| Formula | Symmetry | Case | Method | Result |
|---|---|---|---|---|
| trigonal ordered Mg$_{0.25}$Cd$_{0.25}$Zn$_{0.5}$O | P3m1 | - | PBEsol | orientationally averaged effective hole mass (harmonic average) 0.498 m_e |
| monoclinic VNbO$_5$ | Cm | +3% (001) biaxial strain, out-of-plane dimension fixed | PBEsol | orientationally averaged effective hole mass (harmonic average) 2.283 m_e; total energy per atom referenced to zero strain 27.29 meV atom⁻¹; mean in-plane normal stress in the tension-positive convention 10.31 GPa |
| rhombohedral TiSi$_4$C$_5$ | R3m | +2% (0001) biaxial strain, out-of-plane dimension fixed | GFN1-xTB (tight binding) | orientationally averaged effective hole mass (harmonic average) 1.296 m_e; total energy per atom referenced to zero strain 13.39 meV atom⁻¹; mean in-plane normal stress in the tension-positive convention 9.066 GPa |
| trigonal GeBiSb$_3$S$_7$ | P3m1 | - | LDA | orientationally averaged effective hole mass (harmonic average) 0.342 m_e |